crystal; symmetry; case; theory; remark; result
2H-WSe2; -; pair made of Mo replacing W and a vacancy on the W sublattice; r²SCAN; at or just beyond a band edge in HSE06; (1+/0) CTL above the VBM -0.18 eV
orthorhombic YF3; -; vacancy on the F sublattice, 8d site (0.17, 0.56, 0.88); DD-RSH-CAM; further charges may be stable; "(1+/0) CTL above the VBM 9.91 eV; (1+/0) CTL below the CBM 3.64 eV; (0/1-) CTL above the VBM 10.83 eV; (0/1-) CTL below the CBM 2.73 eV"
Al2 Mo1 O6; P4_2/mnm; Nb replacing Mo; r2SCAN with HSE06 band edges; further charges may be stable; "(0/1-) CTL above the VBM 0.41 eV; (0/1-) CTL below the CBM 1.79 eV"
Na2PtH6; Fm-3m; interstitial Li; r2SCAN with HSE06 band edges; -; "(1+/0) CTL above the VBM 4.39 eV; (1+/0) CTL below the CBM 0.22 eV"